First-principles data

As3B2In2N (Amm2), external pressure of 9 GPa by HSE → V/N 15.8 A^3/atom
Ni4W (I4/m) by HSE → elastic stiffness constant C33 346.6 GPa, elastic stiffness constant C44 147.1 GPa, polycrystalline Poisson's ratio ν (Hill average) 0.323, longitudinal wave speed cL in a polycrystal 5.664 km s⁻¹, polycrystalline shear wave velocity 2.899 km s⁻¹, θD from elastic constants 430.8 K
Hg3Mg5S7Se (P3m1), (0001) plane strained biaxially by +1% by DFT-LDA → mh* (harmonic average over directions) 0.382 m₀
ordered In0.75Al0.25As (Cm), ordering with P1 symmetry, 46% of pairs unlike by GGA-PBEsol → energy per atom referenced to the Cm atomic arrangement -4.556 meV/atom
Sn2PtS4Se2 (C2/m) by r²SCANh → calculated direct band gap 1.869 eV
palmierite-type O8Sr3V2 by HSE06+BSE → binding energy of the first direct exciton 1.929 eV, lowest optically allowed excitonic transition energy 3.560 eV, index of refraction at 589 nm (excitons included) 2.025
Ag3F7Mg2 (I4/mmm), external pressure of 16 GPa by GGA-PBEsol → calculated direct band gap 1.777 eV
V5Te8 (C2/m) by DFT-LDA (remark: doubtful: it includes the strain energy of another functional's geometry) → heat of formation -0.27 eV per atom
ordered Cd0.125Zn0.875Te (R3m) by Stillinger-Weber (force field) (remark: without LO-TO splitting) → highest phonon wavenumber at q = 0 (without LO–TO splitting) 277 cm⁻¹
cubic BaO3Zr (Pm-3m), (110) plane strained biaxially by -1% by HISS → calculated direct band gap 5.760 eV; vs expt.: unstrained BaO3Zr (cubic perovskite, Pm-3m): smallest direct gap = 5.3 eV (Γ-Γ)
GeSbTe2Zr2 (P-4m2) by MS-PBEl (remark: doubtful: it includes the strain energy of another functional's geometry) → heat of formation -0.80 eV per atom
UAl2 (Fd-3m), +2.4% uniaxial strain along [001] by r²SCAN+SOC → net magnetization 0.91 μB/atom
Pt2Se10Zr3 (C2/m) by TASK → calculated energy gap 0.88 eV
C4HfSiV2 (P3m1), external pressure of 16 GPa by DFT-LDA → average DOS within approximately ±0.2 eV of the Fermi level 0.624 states/eV per atom
Al5Lu4Sc (P4/mmm) by MS-B86bl → average DOS within approximately ±0.2 eV of the Fermi level 0.394 states/eV per atom
CrNi10W (Cm) by PET-OMat-S (machine-learned potential) → heat of formation 0.01 eV per atom
GeHg3O4 (P1), (100) plane strained biaxially by +0.75% by r²SCAN+D3(BJ) → V/N 17.5 A^3/atom
Au4Ca3Sc (P4/mmm), (001) plane strained biaxially by -4.5% by vdW-DF-cx → average DOS within approximately ±0.2 eV of the Fermi level 0.665 states/eV per atom
CN2O2Y2 (P6_3/mmc) by GGA-PBEsol → V/N 13.7 A^3/atom
B3N4Sc (Amm2) by GFN1-xTB (tight binding) → calculated energy gap 0.72 eV
FeIr2Ga3 (P4/mmm) by HSE → calculated energy gap 0.00 eV
AuCuInPd (Pmmm) by GGA-PBEsol → compression modulus 154 GPa
CuS4W (P2/c), external pressure of 2 GPa by WC → average DOS within approximately ±0.4 eV of the Fermi level 0.500 states/eV per atom
MgLiCuSnSTe3 (P1) by HSE → V/N 28.5 A^3/atom